{"compound": "D019 Fe3Ge", "method": "PBEsol+DMFT", "largest lasting moment of a d shell in the paramagnet [μB]": 1.325, "largest instantaneous moment of a d shell [μB]": 2.110}
{"compound": "PdNiCu2", "space_group": "R-3m", "method": "PBEsol+DMFT", "largest lasting moment of a d shell in the paramagnet [μB]": 0.384, "largest instantaneous moment of a d shell [μB]": 1.030, "mass enhancement of the quasiparticles": 2.133}
{"compound": "cubic MnCoPtAl", "space_group": "F-43m, cubic", "system": "Al_{Mn}^0, 32-atom cell", "method": "PBEsol+DMFT", "largest lasting moment of a d shell in the paramagnet [μB]": 3.684, "largest instantaneous moment of a d shell [μB]": 3.820}
{"compound": "trigonal Mg6RhAg2", "space_group": "P-3m1, trigonal", "method": "PBEsol+DMFT", "largest lasting moment of a d shell in the paramagnet [μB]": 0.040, "largest instantaneous moment of a d shell [μB]": 0.891, "mass enhancement of the quasiparticles": 1.023}
{"compound": "L12 Fe3Pt", "system": "Ru_{Fe}, 1 in 24", "method": "PBEsol+DMFT", "largest lasting moment of a d shell in the paramagnet [μB]": 2.041, "largest instantaneous moment of a d shell [μB]": 2.516}
{"compound": "monoclinic TaNbS4", "space_group": "C2/m, monoclinic", "method": "PBEsol+DMFT", "largest lasting moment of a d shell in the paramagnet [μB]": 0.240, "largest instantaneous moment of a d shell [μB]": 1.693, "mass enhancement of the quasiparticles": 1.092}
{"compound": "monoclinic Ca2MnSbO6", "space_group": "C2/m, monoclinic", "system": "Mn_{Ca}^0, 40-atom cell", "method": "PBEsol+DMFT", "remark": "not the ground state", "largest lasting moment of a d shell in the paramagnet [μB]": 4.878, "largest instantaneous moment of a d shell [μB]": 4.890}
{"compound": "chalcopyrite CuGaS2", "space_group": "I-42d, tetragonal", "system": "Nb_{Cu}, 1 in 10", "method": "PBEsol+DMFT", "largest lasting moment of a d shell in the paramagnet [μB]": 0.205, "largest instantaneous moment of a d shell [μB]": 1.401}
{"compound": "orthorhombic CrGaSe3", "space_group": "Cmc2_1, orthorhombic", "method": "PBEsol+DMFT", "largest lasting moment of a d shell in the paramagnet [μB]": 3.244, "largest instantaneous moment of a d shell [μB]": 3.443}
{"compound": "triclinic CoNiPt2", "space_group": "P-1, triclinic", "method": "PBEsol+DMFT", "largest lasting moment of a d shell in the paramagnet [μB]": 1.403, "largest instantaneous moment of a d shell [μB]": 1.840, "mass enhancement of the quasiparticles": 2.536}
{"compound": "WIr", "system": "film with its surfaces parallel to the (110) planes, about 8 Å thick ({100} on the underlying cubic axes), with Co for the outermost Ir", "method": "PBEsol+DMFT", "largest lasting moment of a d shell in the paramagnet [μB]": 0.470, "largest instantaneous moment of a d shell [μB]": 1.528, "mass enhancement of the quasiparticles": 1.435}
{"compound": "cubic Mn3Si", "space_group": "Fm-3m, cubic", "system": "Pt_{Si}, 1 in 8", "method": "PBEsol+DMFT", "largest lasting moment of a d shell in the paramagnet [μB]": 2.083, "largest instantaneous moment of a d shell [μB]": 2.615}
{"compound": "tetragonal MnAl", "space_group": "P4/mmm, tetragonal", "system": "Ni_{Mn}, 25% Ni", "method": "PBEsol+DMFT", "largest lasting moment of a d shell in the paramagnet [μB]": 1.684, "largest instantaneous moment of a d shell [μB]": 2.414}
{"compound": "VPd3", "system": "film with its surfaces parallel to the (111) planes, about 11 Å thick", "method": "PBEsol+DMFT", "largest lasting moment of a d shell in the paramagnet [μB]": 2.460, "largest instantaneous moment of a d shell [μB]": 2.860}
{"compound": "Pd6Ge2S", "space_group": "P-62m", "system": "Mn substituting for Pd (4-fold site), 16.7% Mn", "method": "PBEsol+DMFT", "largest lasting moment of a d shell in the paramagnet [μB]": 2.254, "largest instantaneous moment of a d shell [μB]": 2.787}
{"compound": "monoclinic AlNbO4", "space_group": "C2/c, monoclinic", "system": "(010) surface plane, 5.0 Å film", "method": "PBEsol+DMFT", "largest lasting moment of a d shell in the paramagnet [μB]": 0.000, "largest instantaneous moment of a d shell [μB]": 1.377}